Computed values

| crystal | symmetry | system | functional | result |
|---|---|---|---|---|
| Li2TaNbO6 | R3 | - | PBEsol | hole mass (harmonic mean over directions) 2.109 m_e |
| InHF2 | P4/mmm | - | PBEsol | hole mass (harmonic mean over directions) 0.571 m_e |
| Zn3S2Se | I-4m2 | under biaxial strain of -1% in the (001) plane | PBEsol | electron effective mass 0.14 electron masses |
| ordered Hf0.5Ti0.5Se2 | P-3m1 | +2% [11-20] uniaxial strain | rev-vdW-DF2 | density of states within about 0.2 eV of the Fermi level 0.214 states/eV per atom; energy relative to the unstrained cell 2.802 meV/atom; uniaxial stress, positive in tension 1.990 GPa |